| crystal | space group | theory | calculated energy band gap [eV] |
|---|---|---|---|
| tetragonal Cs2I6Po | I4/m | r2SCAN | 1.8 |